Calculated properties

TaCoW2 (F-43m), +3% biaxial strain in the (001) plane; r2SCAN+rVV10 (remark: not the ground state); average DOS within approximately ±0.2 eV of the Fermi level: 0.377 states/eV per atom; mean Fermi velocity ⟨vF⟩: 3.592 10⁵ m/s; near-EF spin polarization: 20.33 %; largest atomic spin magnetic moment: 1.677 Bohr magnetons
Fe₂CoPd (#187); PBEsol; mass density: 9.533 g/cm^3; average distance from each atom to its closest neighbor: 2.493 Å; cell parameter a: 2.596 Å; unit-cell edge length c: 8.270 Å; average distance from the Pd site to its 12 nearest neighbors: 2.623 Å
Fe₂PtNi (#65), -2% equibiaxial strain in (010); MACE-MPA-0 (machine-learned potential); atomic volume: 12.7 Å³/atom
CdZnCl₄, freestanding sheet, biaxially strained in plane by +0.5%; HSE06; electron affinity (EA): 3.39 eV
SnHgSeTe (#25), [010] axis strained uniaxially by +4.5%; rSCAN (remark: doubtful); strain energy Es: 13.40 meV atom⁻¹
W₂Mo₂Ge₃Si₅ (#6), [010] axis strained uniaxially by +2%; MACE-MPA-0 (machine-learned potential); strain energy Es: 7.897 meV atom⁻¹; uniaxial stress (tension positive): 8.766 GPa
wurtzite AlAs, keeping the GaAs lattice; PBE+D3(BJ); B0: 69 GPa; vs measured: unstrained AlAs (zincblende, F-43m): bulk modulus = 77 GPa
anatase TiO₂, -1.2% equibiaxial strain in (001); r2SCAN; reciprocal of the direction-averaged inverse hole effective mass: 1.553 m_e; vs measured: unstrained TiO2 (anatase, I41/amd): hole mass = 0.8 m_e (298 K)
MoHfS₄, freestanding sheet, keeping the MoReS₄ lattice; PBE; average DOS within approximately ±0.2 eV of the Fermi level: 0.465 states/eV per atom
Ba₃SrHf₂O₈ (#38); MACE-MPA-0 (machine-learned potential); enthalpy of formation: -3.30 eV/atom
Li₆CO (#187); PBE; cell parameter a: 3.704 Å; unit-cell edge length c: 6.570 Å; mass density: 1.482 g/cm^3; average distance from each atom to its closest neighbor: 2.094 Å
Pb₂SnTiO₆ (#25); HSE06; calculated minimum vertical band gap: 3.087 eV
beta-Si3N4 (P63/m), -3% uniaxial strain along [1-100]; vdW-DF-cx; average electron effective mass: 0.49 m_e; vs measured: Si3N4 (amorphous): electron mass = 0.5 m_e (film, approximate value)
W4Ag3 (Fmm2); SevenNet-l3i5 (machine-learned potential); enthalpy of formation: 0.41 eV/atom
HfTaC2 (P4/mmm); RPBE; average DOS within approximately ±0.2 eV of the Fermi level: 0.264 states/eV per atom; mean Fermi velocity ⟨vF⟩: 8.083 10⁵ m/s
Al₄HfZrC₅ (#160); SevenNet-l3i5 (machine-learned potential) (remark: without LO-TO splitting); ω_max(Γ): 758 cm^-1